crystal & symmetry & case & functional & result \\
\hline
MgSc4Y5 & No. 123 & (110) surface plane, d_slab = 7.3 Å & MACE-MPA-0 (machine-learned potential) & surface energy σ 0.89 J/m² \\
ilmenite-type magnesium metasilicate & - & substitutional Ir on the Mg site, site fraction 1/14 & BLYP & total spin magnetic moment of the cell 1 Bohr magnetons \\
Co2NbTi3 & No. 123 & - & GGA-PBEsol & elastic constant C33 205.7 GPa; elastic constant C44 66.21 GPa; Poisson's ratio ν_H in the Hill approximation 0.368; isotropic aggregate V_P 5.905 km/s; polycrystalline shear wave velocity 2.696 km/s; Debye characteristic temperature from elastic data 374.8 K \\
ZrNb2N3 & R32 & neutral Nb-on-Zr antisite, 48-atom cell & GGA-PBEsol & N(E) within ~0.4 eV of E_F 0.324 states/eV per atom \\